Computed values

DFT (LDA) run on Pt3S2Se2Te2 [#156], +3% uniaxial strain along [11-20], other dimensions held (remark: doubtful: the k-mesh, or the interpolation on it, may be too coarse) finished: density of states within about 0.2 eV of the Fermi level = 0.277 states/eV per atom
PBEsol+U run on intermetallic TbAuCu4 [#216], on the lattice of UAuCu4 finished: density of states within about 0.2 eV of the Fermi level = 0.514 states/eV per atom, spin polarisation near the Fermi level = -11.85 %
DFT-HSE06 run on intermetallic Ca5In4Al [#123] finished: density of states within about 0.2 eV of the Fermi level = 0.373 states/eV per atom
DFT-HSE06 run on Mn2Rh3Sb [P-3m1], +3% biaxial strain in the (0001) plane finished: density of states within about 0.2 eV of the Fermi level = 0.234 states/eV per atom, spin polarisation near the Fermi level = 64.19 %, largest spin moment on one atom = 4.230 μB
optPBE-vdW run on hcp indium finished: density of states within about 0.2 eV of the Fermi level = 0.480 states/eV per atom, mean Fermi velocity = 12.18 10⁵ m/s, energy relative to the I4/mmm structure = 0.25 meV/atom
SOGGA11 run on magnesium lanthanum cobalt oxide MgLa2CoO6 [#148], +1.6% uniaxial strain along [0001], other dimensions held finished: density of states within about 0.2 eV of the Fermi level = 0.599 states/eV per atom, spin polarisation near the Fermi level = -99.81 %, largest spin moment on one atom = 0.750 μB, energy relative to the unstrained cell = 1.757 meV/atom, uniaxial stress, positive in tension = 3.561 GPa
r²SCAN-L run on SnSi7C2 [#8] finished: density of states within about 0.2 eV of the Fermi level = 0.028 states/eV per atom
DFT-HSE06 run on intermetallic CoAgRu6 [#10], on the lattice of CoAgCu6 finished: density of states within about 0.2 eV of the Fermi level = 0.618 states/eV per atom, spin polarisation near the Fermi level = -3.42 %, largest spin moment on one atom = 2.272 μB
DFT-r2SCAN run on Ga3AlBSb5 [#160], +3% biaxial strain in the (0001) plane finished: density of states within about 0.2 eV of the Fermi level = 0.051 states/eV per atom, energy relative to the unstrained cell = 18.38 meV/atom, mean in-plane stress, positive in tension = 3.457 GPa
DFT-r2SCAN run on intermetallic MnPt6In [#123] finished: density of states within about 0.2 eV of the Fermi level = 0.759 states/eV per atom, spin polarisation near the Fermi level = 14.43 %, largest spin moment on one atom = 4.047 μB
WC run on AuPd2CuSn2 [P3m1], +0.5% uniaxial strain along [1-100] finished: density of states within about 0.2 eV of the Fermi level = 0.334 states/eV per atom
WC run on iridium mercury silicide Ir4Hg3Si [#139] finished: density of states within about 0.2 eV of the Fermi level = 0.672 states/eV per atom